DFT results

In the lab, unstrained SiO2 (beta cristobalite, Fd-3m) shows a = 7.16 Å. In the lab, unstrained SiO2 (β-cristobalite, Fd-3m) shows a density of 2.21 g/cm³.
Q: What does r2SCAN meta-GGA give for high cristobalite (silica) (uniaxial strain ∥ [111]: +3%)?
A: The lattice constant a is 7.439 Å, the density is 1.940 g/cm³, the mean distance to the nearest neighbour is 1.609 Å, the shortest distance from O to its first shell of neighbours is 1.606 Å, the longest distance from O to its first shell of neighbours is 1.625 Å and the mean transverse strain is -0.783 %.

Q: What does r2SCAN meta-GGA give for Ru3Co2 (I4/mmm) (remark: doubtful: it relaxed to a cell whose proportions differ from the given one's by over 8%)?
A: The density of states within about 0.2 eV of the Fermi level is 0.972 states/eV per atom, the spin polarisation near the Fermi level is -21.36 %, the largest spin moment on one atom is 2.055 μB and the orbital moment of the most magnetic element is 0.075 μB.

Task: estimate the PET-OMAD-S (machine-learned potential) result for ordered Cs0.5K2.5As (P3m1, no. 156).
Answer: volume 38.1 Å³/atom

Task: estimate the PET-OMat-S (machine-learned potential) result for Sc2PdSb3 (P-4m2, no. 115) (remark: without LO-TO splitting).
Answer: top optical phonon 191 cm-1

Q: What does r2SCAN meta-GGA give for Tm2PdPtAs2 (P-4m2, no. 115) (remark: doubtful: the average over energy may be far from the value at the Fermi level itself, and can even change the other way)?
A: The density of states within about 0.2 eV of the Fermi level is 1.048 states/eV per atom.

Q: What does GGA-PBEsol give for W3MoCu2Ru10 (P4/mmm, no. 123)?
A: The density of states within about 0.4 eV of the Fermi level is 0.924 states/eV per atom.

Task: estimate the GGA-PBEsol result for Cu3BrI2 (Imm2, no. 44) (remark: doubtful).
Answer: mean electronic relative permittivity 6.669 and long-wavelength refractive index (mean over directions) 2.583

Task: estimate the r2SCAN meta-GGA result for Cr4Ru (I4/m, no. 87) ((100) in-plane biaxial strain of -3%).
Answer: lattice constant c 2.762 Å, density 8.998 g/cm³, mean distance to the nearest neighbour 2.379 Å, shortest distance from Ru to its first shell of neighbours 2.507 Å and strain normal to the (100) plane 3.049 %

Q: What does GGA-PBEsol give for pyrite-type SiN2 ((001) in-plane biaxial strain of +2.4%) (remark: doubtful)?
A: The hole mass (harmonic mean over directions) is 0.706 m_e.

Q: What does r2SCAN meta-GGA give for Rb2NiBrCl2I (Amm2)?
A: The energy of formation is -1.46 eV/atom.

Task: estimate the GGA-PBEsol result for Sr3Ga2O6 (R-3c, no. 167).
Answer: theoretical smallest direct gap 2.402 eV

Q: What does rVV10 give for C7H4Br2O (P21/m, no. 11) ((010) in-plane biaxial strain of +1.5%)?
A: The theoretical band gap is 1.80 eV.

Q: What does BEEF-vdW give for MoRh6Ga (P4/mmm, no. 123) (uniaxial strain ∥ [100]: -1.2%)?
A: The density of states within about 0.2 eV of the Fermi level is 0.664 states/eV per atom.

Task: estimate the RPA@r2SCAN result for Nb2Mn (I4/mmm, no. 139).
Answer: energy of formation -0.07 eV/atom

Task: estimate the DD-RSH-CAM result for C6H2F4O2 (P21/c, no. 14).
Answer: theoretical band gap 6.71 eV

Q: What does PET-OMAD-S (machine-learned potential) give for Au2SiSe3 (Cmc21, no. 36) (remark: without LO-TO splitting)?
A: The top optical phonon is 425 cm-1.

Q: What does MACE-MPA-0 (machine-learned potential) give for Ba3Sc4O9 (R-3)?
A: The volume is 14.9 Å³/atom.

Task: estimate the optB86b-vdW result for V2Sn2S7Se (P3m1) (on the lattice of Nb2Sn2S7Se).
Answer: largest spin moment on one atom 1.148 μB

Q: What does DFT-LDA give for LaFe2Si (P63/mmc, no. 194)?
A: The density of states within about 0.2 eV of the Fermi level is 0.741 states/eV per atom, the spin polarisation near the Fermi level is 0.93 % and the largest spin moment on one atom is 1.293 μB.

Task: estimate the MS-PBEl result for Nb3Pd4Si4 (Immm, no. 71).
Answer: density of states within about 0.4 eV of the Fermi level 0.563 states/eV per atom

Q: What does r2SCAN meta-GGA give for PbBeZn2Te4 (P3m1, no. 156)?
A: The volume is 30.6 Å³/atom.

Task: estimate the GGA-PBEsol result for KRuO3 (R-3, no. 148) ((0001) in-plane biaxial strain of +3%).
Answer: theoretical band gap 0.00 eV

Task: estimate the GGA-PBEsol result for Zr6InBi (Pm-3, no. 200).
Answer: Poisson's ratio (Hill average) 0.343, longitudinal speed of sound in a polycrystal 4.359 km/s, transverse speed of sound in a polycrystal 2.133 km/s and elastic Debye temperature 254.5 K

Q: What does GGA-PBEsol give for CaMgCo4 (F-43m, no. 216)?
A: The energy of formation is 0.08 eV/atom.